First-principles data

According to HSE06's gap, shifted by Allen-Heine-Cardona theory (r2SCAN) and a learned potential's expansion (of a structure that only it relaxed), Ruddlesden-Popper Sr2TiO4 (space group I4/mmm, No. 139) has a band gap energy Eg at room temperature (phonons calculated with r2SCAN) of 3.04 eV. According to the study of a defect (r2SCAN, against HSE06's band edges, with one trapped carrier's self-interaction removed), a substitutional zinc impurity at the gallium site (ZnGa) in KNaGa2O4 (space group C2, No. 5) has a dopant defect formation energy with EF at the centre of the gap of 0.39 eV. At the r2SCAN+rVV10 level, the (31-2) facet of Y4ScN5 (space group C2/m, No. 12) shows a γ_surf of 1.32 J/m^2. According to r2SCAN meta-GGA, Mg5Ag4Ga2 (space group Pbam, No. 55) has a formation enthalpy of -0.14 eV/atom. At the a search for hops corrected in HSE06 (with a learned potential, which alone relaxed some or all structures) level, LiCa3YO5 (space group C2, No. 5) (ion: Cu, by: interstitial, directions: 1) (remark: here with no correction for the supercell's size) shows a HSE06 migration barrier of interstitial Cu along the lowest-energy path of 2.74 eV. According to r2SCAN meta-GGA, Cu6GeSi2S9 (space group P1) has a net magnetization of 0.00 μB/atom. At the the study of doping limits (r2SCAN, against HSE06's band edges) level, CdAs4 (space group P21/c) shows a p-type pinning level E_pin − E_VBM of -1.13 eV and an n-type dopability limit below the conduction-band minimum (CBM) of -0.06 eV. According to r2SCAN meta-GGA, Ba4As2Se (space group I-42d) has a modulus of rigidity of 19 GPa and an E-modulus of 48 GPa. At the G0W0 with spin-orbit coupling level, MgZn2In4Al3SnSbN12 (space group P1, No. 1) shows a calculated bandgap of 1.96 eV. At the r2SCAN meta-GGA level, MgSnS2 (space group Pnma, No. 62) shows a net magnetization of 0.00 μB/atom. At the r2SCAN meta-GGA level, Ca4PtGe3 (space group Imm2, No. 44) shows a modulus of rigidity of 34 GPa and an E-modulus of 83 GPa. According to r2SCAN meta-GGA, Ti2Ir3Al (space group P-3m1) has a calculated bandgap of 0.00 eV.